First-principles data

According to HSE06 hybrid DFT, 2H-Ag has an electronic density of states near the Fermi level (within about 0.4 eV) of 0.235 states/eV per atom. At the N12 level, Ag₂Al (P2₁/m, no. 11) shows an electronic density of states near the Fermi level (within about 0.2 eV) of 0.280 states/eV per atom. According to r2SCAN meta-GGA, HfV₂O₄ (I4₁/amd, no. 141) (remark: without LO-TO splitting) has an ω_max(Γ) of 691 cm-1. According to HSE06 hybrid DFT, HgZn₃Se₃Te (P3m1, no. 156) has a calculated direct gap E_g,dir of 0.287 eV. At the PET-OMat-S+D3(BJ) (machine-learned potential) level, N₂SeS₂O₂ (C2/c, no. 15) (at p = 0.5 GPa) (remark: without LO-TO splitting) shows an ω_max(Γ) of 1119 cm-1. At the HISS level, SrZn₂GaGe (Imm2, no. 44) shows an electronic density of states near the Fermi level (within about 0.2 eV) of 0.161 states/eV per atom. At the DFT (PBEsol) level, SrTbZn₂Ga₂ (P3̄m1, no. 164) shows a transverse wave speed c_T in a polycrystalline solid of 2.470 km s⁻¹ and a θ_D from elastic constants of 291.6 K. According to PBEsol+DMFT, LaRh₂Li₄ (I4/mmm, no. 139) has a maximum PM-phase persistent d-shell moment of 0.137 Bohr magnetons, a largest instantaneous d-electron local moment of 1.127 Bohr magnetons and a quasiparticle mass enhancement factor m*/m_b of 1.133. According to r2SCAN meta-GGA, Ca2MoCuN2 (Pmmm) (remark: doubtful: two programs disagree under PBEsol) has an electronic density of states near the Fermi level (within about 0.2 eV) of 0.449 states/eV per atom and a maximum local spin moment of 1.205 Bohr magnetons. At the DFT (PBEsol) level, Tl₂HSeBr (P2₁/m, no. 11) (+2.4% biaxial strain parallel to (001)) shows a strain energy of 1.904 meV atom⁻¹ and an average of the two in-plane principal stresses (tension taken as positive) of 0.462 GPa. According to r2SCAN meta-GGA, KAgO (P4/nmm, no. 129) has a unit-cell parameter a of 3.859 angstrom, a unit-cell parameter c of 6.881 angstrom, a density ρ of 5.281 g cm⁻³, a mean nearest-neighbor separation of 2.606 angstrom and a mean bond length at the Ag site for 4-fold coordination of 2.531 angstrom. As measured, KAgO (tetragonal, I-4) has a density of 4.01 g/cm³ (directly measured density). According to optB86b-vdW, Ru₂Ni (I4/mmm, no. 139) has a basal-plane ρλ of 4.182 10⁻¹⁶ Ω m² and a c-axis resistivity–mean free path product of 7.360 10⁻¹⁶ Ω m².